r²SCAN predicts that Be1 F6 Mn1 [Cc, monoclinic] has a shear modulus μ of 29 GPa and a Young's modulus of 60 GPa.
r²SCAN+U gives Al1 Cr1 O3 [R-3, rhombohedral] a shear modulus μ of 141 GPa and a Young's modulus of 355 GPa.
r²SCAN gives Be2 Se1 Te1 [I-42d, tetragonal] a shear modulus μ of 49 GPa and a Young's modulus of 119 GPa.
r²SCAN predicts that 1T-Sc2CCl2 has a shear modulus μ of 22 GPa and a Young's modulus of 54 GPa.
r²SCAN predicts that B6 Li1 Na5 O12 [P1, triclinic] has a shear modulus μ of 95 GPa and a Young's modulus of 238 GPa.
r²SCAN predicts that Al1 N2 O1 P1 [C2/c, monoclinic] has a shear modulus μ of 176 GPa and a Young's modulus of 425 GPa.
r²SCAN predicts that Ag2Cu3O6 [P-1] has a shear modulus μ of 19 GPa and a Young's modulus of 51 GPa.
r²SCAN gives C1 Cr6 Ga3 N2 [P6_3/mcm, hexagonal] a shear modulus μ of 104 GPa and a Young's modulus of 249 GPa.